Ge₄S₂SeTe, 2D slab; PBE+rVV10L (remark: doubtful); electron affinity: 3.3 eV